First-principles data

With binary-encounter-Bethe (BEB) theory on Hartree-Fock orbitals with an ωB97M-V threshold, we obtain for gaseous MoO2(OEt) (name: ethoxodioxomolybdenum) (remark: not checked against measurements; Hartree-Fock's electronic state may differ from DFT's) a maximum total electron-impact ionization cross section of 12.7 Å² and an electron energy at the peak of the ionisation cross section of 90 eV. With binary-encounter-Bethe (BEB) theory on Hartree-Fock orbitals with an ωB97M-V threshold, we obtain for gaseous SnF2I (name: difluoroiodotin) (remark: not checked against measurements) a maximum total electron-impact ionization cross section of 9.47 Å² and an electron energy at the peak of the ionisation cross section of 73 eV. With binary-encounter-Bethe (BEB) theory on Hartree-Fock orbitals with an ωB97M-V threshold, we obtain for gaseous ZrCl(NMe2) (name: chloro(dimethylamido)zirconium) (remark: not checked against measurements; Hartree-Fock's electronic state may differ from DFT's; a ground state's spin is unsure) a maximum total electron-impact ionization cross section of 15.9 Å² and an electron energy at the peak of the ionisation cross section of 70 eV. With binary-encounter-Bethe (BEB) theory on Hartree-Fock orbitals with an ωB97M-V threshold, we obtain for gaseous CH3Cl (name: chloromethane) a maximum total electron-impact ionization cross section of 6.36 Å². Calculations on gaseous SiPhCl3 (name: trichloro(phenyl)silane) with binary-encounter-Bethe (BEB) theory on Hartree-Fock orbitals with an ωB97M-V threshold (remark: not checked against measurements) yield a maximum total electron-impact ionization cross section of 23.1 Å² and an electron energy at the peak of the ionisation cross section of 74 eV. With binary-encounter-Bethe (BEB) theory on Hartree-Fock orbitals with an ωB97M-V threshold, we obtain for gaseous GeF3I (name: trifluoroiodogermane) (remark: not checked against measurements) a maximum total electron-impact ionization cross section of 9.33 Å² and an electron energy at the peak of the ionisation cross section of 84 eV. Calculations on gaseous La(OMe) (name: methoxolanthanum) with binary-encounter-Bethe (BEB) theory on Hartree-Fock orbitals with an ωB97M-V threshold (remark: not checked against measurements; its ionization threshold is unsure; Hartree-Fock's electronic state may differ from DFT's) yield a maximum total electron-impact ionization cross section of 12.2 Å² and an electron energy at the peak of the ionisation cross section of 51 eV. Calculations on gaseous TeMe(SH) (name: methyl(sulfanyl)tellurium) with binary-encounter-Bethe (BEB) theory on Hartree-Fock orbitals with an ωB97M-V threshold (remark: not checked against measurements) yield a maximum total electron-impact ionization cross section of 12.3 Å² and an electron energy at the peak of the ionisation cross section of 59 eV. With binary-encounter-Bethe (BEB) theory on Hartree-Fock orbitals with an ωB97M-V threshold, we obtain for gaseous Zr(OiPr)3 (name: triisopropoxozirconium) (remark: not checked against measurements; Hartree-Fock's electronic state may differ from DFT's) a maximum total electron-impact ionization cross section of 32.4 Å² and an electron energy at the peak of the ionisation cross section of 80 eV. With binary-encounter-Bethe (BEB) theory on Hartree-Fock orbitals with an ωB97M-V threshold, we obtain for gaseous Si(GeH3)Cl3 (name: trichloro(germyl)silane) (remark: not checked against measurements) a maximum total electron-impact ionization cross section of 15.8 Å² and an electron energy at the peak of the ionisation cross section of 68 eV. With binary-encounter-Bethe (BEB) theory on Hartree-Fock orbitals with an ωB97M-V threshold, we obtain for gaseous Ti(OtBu) (name: (tert-butoxo)titanium) (remark: not checked against measurements; Hartree-Fock's electronic state may differ from DFT's; a ground state's spin is unsure) a maximum total electron-impact ionization cross section of 16.3 Å² and an electron energy at the peak of the ionisation cross section of 72 eV. Calculations on gaseous Zr(SH)2 (name: bis(sulfanyl)zirconium) with binary-encounter-Bethe (BEB) theory on Hartree-Fock orbitals with an ωB97M-V threshold (remark: not checked against measurements; Hartree-Fock's electronic state may differ from DFT's; a ground state's spin is unsure) yield a maximum total electron-impact ionization cross section of 13.5 Å² and an electron energy at the peak of the ionisation cross section of 58 eV.